Computed values

Ru5CoAl6 (space group P4/mmm) was studied in HISS, where its density of states within about 0.4 eV of the Fermi level equals 0.423 states/eV per atom. Within HSE12s, Ni2ZrGe2 (space group I4/mmm) is found to have a density of states within about 0.4 eV of the Fermi level of 0.381 states/eV per atom. Within hybrid DFT (HSE06), a neutral N vacancy (site 2 of 4) in Ti4Nb3N7 (space group C2/m) (42-atom cell) is found to have a density of states within about 0.4 eV of the Fermi level of 0.299 states/eV per atom. Mn2Fe4CoNi2Pd3 (space group Pmm2, No. 25) was studied in DFT (r2SCAN) (remark: doubtful: it relaxed to a cell whose proportions differ from the given one's by over 8%), where its density of states within about 0.4 eV of the Fermi level equals 0.591 states/eV per atom, its spin polarisation near the Fermi level equals -54.24 % and its largest spin moment on one atom equals 3.993 μB.